Compound, Space group, Theory, Zero-frequency electronic refractive index, ion-clamped dielectric constant, Refractive index n (λ = 589 nm), Long-wavelength Δn, Birefringence at a wavelength of 589 nm, Photon energy hν at the 1 per micron onset of direct absorption [eV]
K2AgCr2O8·2H2O, No. 2, r2SCAN shifted to the HSE06 gap, 1.95, 3.78, 2.08, 0.167, 0.315, 2.32